Formula, Space group, Case, Functional, Remark, Result
3C-silicon carbide, -, "B–H defect pair (B(C)–H(i)), 3C polytype, charge +1, spin 1/2, about C2v symmetry, nucleus: Si with 4 C at 1.88 to 1.90 Å, 4.78 Å from the atom with the most spin, mean of 2 alike", HSE, probably depends on the cell's size, Voronoi atomic spin population ρ 0.009 electrons; p-orbital spin population in the atom's PAW sphere 0.005 electrons; d-projected spin magnetization within the atom's PAW sphere 0.004 electrons
monoclinic hafnium oxide, "P21/c, #14", "Nb–N defect pair (Nb(Hf)–N(i)), charge -1, spin 1/2, about C1 symmetry, nucleus: Hf with 7 O at 2.02 to 2.28 Å, 3.28 Å from the atom with the most spin", PBEsol on HSE06 geometries, this charge is never the stable one, Voronoi atomic spin population ρ 0.001 electrons